First-principles data

La4GeTe3 (Cmmm, orthorhombic), Se_{Te} center (site 2 of 2), site fraction 1/12
functional: LDA
remark: doubtful: it includes the strain energy of another functional's geometry
substitution energy: -0.79 eV

Cd2Hg4ZnTe7 (Cm), I substituting for Te (site 4 of 7), 1 in 21
functional: r2SCAN+D4
remark: doubtful
substitution energy: 0.41 eV

Tl4Br3At (Cmmm), In substituting for Tl (next to 2 At and 4 Br), 1 in 16
functional: LDA
remark: doubtful: it includes the strain energy of another functional's geometry
substitution energy: 0.36 eV

copper(I) chromite (Cmcm, orthorhombic), Pb_{Cu} center, site fraction 1/8
functional: r²SCAN
remark: doubtful: it includes the strain energy of another functional's geometry
substitution energy: 1.48 eV

Ga3AlP3Sb (Amm2), Ti substituting for Al, 1 in 4
functional: SevenNet-l3i5 (machine-learned potential)
substitution energy: -0.03 eV

PtSSe, I substituting for Se (site 3 of 4) in a sheet, 1 in 12
functional: PET-OMat-S (machine-learned potential)
substitution energy: 0.72 eV

MgPd2Sb (Fm-3m, cubic), Sn_{Sb} center, site fraction 1/8
functional: SevenNet-0 (machine-learned potential)
substitution energy: -0.29 eV

Na2Ga2GeS6 (Fdd2, orthorhombic), Si_{Ge} center, site fraction 1/4
functional: HSE
substitution energy: -1.05 eV

copper zinc tin sulphide (I-42m, tetragonal), Zr_{Zn} center, site fraction 1/4
functional: HSE
remark: doubtful: it includes the strain energy of another functional's geometry
substitution energy: -0.09 eV

MgPt5As (P4/mmm, tetragonal), Si_{As} center, site fraction 1/4
functional: GGA-PBEsol
substitution energy: -1.16 eV

MgLa2Zn4Si3 (C222), Li substituting for Zn (site 1 of 3), 1 in 12
functional: r2SCAN+SOC
substitution energy: -0.62 eV

Li2TlI3 (P-4m2), Hg substituting for Tl, 1 in 4
functional: LDA
remark: doubtful: it includes the strain energy of another functional's geometry
substitution energy: 2.01 eV

Sb4Te3 (R-3m, rhombohedral), Al_{Sb} center (6-fold site), site fraction 1/16
functional: WC
substitution energy: -0.58 eV

tantalum disilicide (P3112, trigonal), Sn_{Ta} center, site fraction 1/9
functional: HSE
substitution energy: 5.83 eV

hexagonal WSi2 (P6222), Ir substituting for W, 1 in 9
functional: N12
remark: doubtful: it includes the strain energy of another functional's geometry
substitution energy: 1.42 eV

RuAgO4 (C2/c, monoclinic), Co_{Ru} center, site fraction 1/4
functional: r2SCAN+rVV10
substitution energy: 2.02 eV